Simulation summary

HfTi$_4$Al$_2$C$_3$ [R-3m, No. 166], neutral Al vacancy defect, calculated in a cell of 40 atoms
functional: GGA-PBEsol
density of states within about 0.4 eV of the Fermi level: 0.421 states/eV per atom

SrCaCd$_2$P$_3$ [Cm, No. 8]
functional: HSE
mean distance from Sr to its 11 nearest neighbours: 3.288 Å
mean distance from Ca to its 11 nearest neighbours: 3.264 Å

NiIn6Bi2 [P-62m], (10-10) surface, 13.8 Å film
functional: LDA
density of states within about 0.2 eV of the Fermi level: 0.455 states/eV per atom

Al$_2$NP [R3m, No. 160]
functional: r²SCAN
energy of formation: -0.8 eV per atom

IrBiO$_4$ [P-1, No. 2], neutral Bi vacancy defect, 36-atom cell, μ$_i$ = μ$_i$(pure element)
functional: PET-OMat-S (machine-learned potential)
defect formation energy: 4.4 eV

SiSn [P3m1, No. 156], substitutional Bi on the Sn site (site 1 of 4), 1-in-16 replacement
functional: LAK
computed gap between filled and empty levels: 0.000 eV

BaPtBi [P-6m2, No. 187], neutral Pt vacancy defect, 24-atom cell, μ$_i$ = μ$_i$(pure element)
functional: PET-MAD-S 1.6 (machine-learned potential)
defect formation energy: 0.6 eV

Ti$_4$AuAsN$_2$ [P-6m2, No. 187]
functional: r²SCAN
volume: 13 Å³ per atom

Ti$_2$Ga$_5$ [P4/mbm, No. 127]
functional: PBEsol+D3(BJ)+SOC
density of states within about 0.4 eV of the Fermi level: 0.564 states/eV per atom

MgZnS2 [Pna21], O substituting for S (site 2 of 2), 1 in 16
functional: GW (G0W0@r²SCAN)
computed widest gap near the Fermi level: 4.117 eV
computed gap between filled and empty levels: 4.117 eV

AuCuSi [F-43m, No. 216]
functional: vdW-DF3-opt1
energy of formation: 0.0 eV per atom

(11-20) Nb$_2$CuC MAX phase surface, d$_{slab}$ = 6.2 Å
functional: N12
density of states within about 0.2 eV of the Fermi level: 0.774 states/eV per atom

TaW$_2$B$_4$ [Immm, No. 71]
functional: r²SCAN
volume: 10 Å³ per atom

Y$_3$Si$_2$ [P4/mbm, No. 127], substitutional Gd on the Y site (4-fold site), 1-in-18 replacement
functional: GGA-PBEsol
lattice constant a: 7.436 Å
lattice constant c: 4.157 Å
mean distance from the doped site to its 4 nearest neighbours: 2.994 Å
change in volume per atom: 0.089 %

Ni$_4$Co$_8$Pd$_3$Pt [P3m1, No. 156]
functional: HSE12s
computed band gap: 0.0 eV

RuLaK2O6 [No. 225], neutral O vacancy, 30-atom supercell
functional: PBEsol+DMFT
largest lasting moment of a d shell in the paramagnet: 1.344 μB
largest instantaneous moment of a d shell: 2.013 μB

(100) Hf$_2$CoSn surface [P2$_1$/m, No. 11], d$_{slab}$ = 10.9 Å
functional: HSEsol
density of states within about 0.2 eV of the Fermi level: 0.510 states/eV per atom

MgInBi [F-43m, No. 216], neutral In self-interstitial, 24-atom cell, μ$_i$ = μ$_i$(pure element)
functional: HSE
remark: doubtful: it includes the strain energy of another functional's geometry
defect formation energy: 0.9 eV

TaAu5 [P4/mmm], (110) surface, 8.2 Å film
functional: r²SCAN+SOC
work function: 4.9 eV

Rh$_3$In$_4$ [R-3m, No. 166], neutral In vacancy defect (7-fold site), calculated in a cell of 28 atoms
functional: BEEF-vdW
density of states within about 0.4 eV of the Fermi level: 0.530 states/eV per atom

MgCd$_2$S$_3$ [Cmc2$_1$, No. 36]
functional: HSE
computed band gap: 2.9 eV

V$_5$Pd [C2/m, No. 12], substitutional Cr on the vanadium site (site 2 of 3), 1-in-20 replacement
functional: HSE
substitution energy: 1.4 eV

AuCuSn$_2$ [P3m1, No. 156]
functional: GGA-PBEsol
density of states within about 0.4 eV of the Fermi level: 0.344 states/eV per atom

Y$_3$IrPdAgIn$_3$ [P3, No. 143]
functional: r²SCAN
density of states within about 0.4 eV of the Fermi level: 0.516 states/eV per atom

(110) HfFePtAl surface [F-43m, No. 216], d$_{slab}$ = 6.6 Å
functional: r²SCAN
spin polarisation near the Fermi level: -29.56 %
largest spin moment on one atom: 2.689 μB

(110) zircon-type EuCrO$_4$ surface, d$_{slab}$ = 7.7 Å
functional: r²SCAN
surface energy: 0.6 J/m²

Cs$_2$CdAsH [P2$_1$/m, No. 11]
functional: GGA-PBEsol
remark: without LO-TO splitting
top optical phonon: 1204 cm⁻¹

(100) NbGeAs surface [P4/nmm, No. 129], d$_{slab}$ = 8.9 Å
functional: HSE
remark: doubtful: it includes the strain energy of another functional's geometry
surface energy: 1.7 J/m²

Y4AuGaO [P21/m], neutral Au-on-Ga antisite, 28-atom cell, from the pure elements
functional: HSE
remark: doubtful: it includes the strain energy of another functional's geometry
defect formation energy: -0.1 eV

(001) CsBH$_4$ surface [F-43m, No. 216], d$_{slab}$ = 3.6 Å
functional: HSE
computed smallest direct gap: 6.269 eV

SrCa$_2$YSe$_4$ [P2/m, No. 10], neutral Ca vacancy defect (site 2 of 2), 32-atom cell, μ$_i$ = μ$_i$(pure element)
functional: PET-MAD-S 1.6 (machine-learned potential)
defect formation energy: 1.4 eV

Mg$_3$BN$_3$ [P4/mmm, No. 123], substitutional Zn on the B site, 1-in-8 replacement
functional: LDA
remark: doubtful: it includes the strain energy of another functional's geometry
substitution energy: 2.4 eV